Formula & Space group & Case & Method & Remark & Result \\
\hline
amorphous indium gallium zinc oxide (In:Ga:Zn = 3:2:1 in atomic ratio) with interstitial hydrogen & - & E_F at CBM, ½H2 as reference state, 174-atom structure no. 2 & HISS & a learned potential made the glass; not checked against measurements & formation energy at the most stable site (charge +1) -0.91 eV \\
β-Si3N4(0001) (NH2: 6.0 nm⁻², NH: 6.0 nm⁻²) & - & band of the rock of NH2 bonded to Si (the 3rd highest in wavenumber of 3 such; one mode per cell) at the reacting site after the step N-H* + Hf(NMe2)4 → N-Hf(NMe2)3* + HNMe2, 1.5 nm² surface cell & r2SCAN+rVV10 & such values missed their lab check in r2SCAN+rVV10; the product may have lower forms & harmonic wavenumber with D in place of H 669 cm-1 \\
Si(100)-(2×1):H,OH with one of each on every dimer and all OH along the same edge of the row & - & C atom (in C5H8O2; bonded to 3 H and C; one of 2 alike) of reacted acetylacetone (enol) (inserted into a surface Si-Si bond), surface coverage 0.85 nm⁻² & r2SCAN ΔSCF on r2SCAN+rVV10 geometries & not checked against measurements; the surface is metastable, as it has a lower form; other products may be lower & core-level C 1s binding-energy shift (relative to C bonded to 3 H and C in gaseous Hacac, a mean over 2 such atoms) -2.02 eV; initial-state part of the C 1s shift (relative to C bonded to 3 H and C in gaseous Hacac, a mean over 2 such atoms) -0.18 eV; final-state (screening) part of the C 1s shift (relative to C bonded to 3 H and C in gaseous Hacac, a mean over 2 such atoms) -1.84 eV \\
gaseous SiF(SH) & - & name: fluoro(sulfanyl)silicon & G0W0@ωB97X-D3(BJ)//ωB97X-D3(BJ) & not checked against measurements & binding energy of occupied level 8 (counted from the highest, with levels of like energy grouped) 23.2 eV; binding energy of occupied level 9 (counted from the highest, with levels of like energy grouped) 37.1 eV \\
the second transition state in the aqueous cleavage of the In-O bond of [In(OH)3-OSi(OH)3]⁻ (a cluster model of a silicate of In) by H2O2 (keeping its O-O bond) & - & 3 further explicit waters, etchant at 1 mol/L, a path on which the metal first binds the new group; at this point: 2 H transfers & B3LYP-D4/C-PCM & - & magnitude of the imaginary frequency 1106 cm-1 \\
diamond-cubic Ge & Fd-3m & P-vacancy complex, total spin moment of 1 μB in the 0 charge state and 0 μB in the -1 charge state & HSE & the spin is unsure; depends on the cell's size; such values missed their lab check & emission width at 0 K (electron capture at charge 0) 0.09 eV; emission width at 0 K (hole capture at charge -1) 0.05 eV \\
interstitial C at the (101) twin boundary in C54 TiSi2 & - & 1.24 solute atoms per nm², with a the shortest axis and c the longest & PBEsol + Landauer transport & the same calculation in r2SCAN missed its lab check on pure metals' clean boundaries; may not be converged & specific resistance added to the clean boundary's 0.207 fΩ m²; specific resistance 1.18 fΩ m²; mean electron reflection probability 43.1 %; Landauer conductance per area 0.3661 ×10¹⁵ S/m² \\
amorphous oxide with a metal composition of In:Ga:Zn = 2:1:2 & - & O atom (neighbours In at 2.06 Å (which has 6 O), In at 2.08 Å (4 O), In at 2.16 Å (5 O)), pristine, quenched model 7, 1 eV broadening, energies calibrated against the measured ZnO peak & LAK with a full core hole on r2SCAN geometries & not checked against measurements; a learned potential made the glass & peak cross-section of the O K-edge absorption (1st of 3 peaks) 0.92 Mb; peak cross-section of the O K-edge absorption (2nd of 3 peaks) 0.83 Mb; peak cross-section of the O K-edge absorption (3rd of 3 peaks) 0.60 Mb \\